DFT results

cubic Na<sub>2</sub>Ca<sub>3</sub>Al<sub>2</sub>F<sub>14</sub> in I2<sub>1</sub>3, cubic, T = 300 K; r²SCAN; cubic forces at classical thermal displacements percent of harmonic 18; four phonon percent of heat carrying phonons scattering 17; tunnelling percent of conductivity 55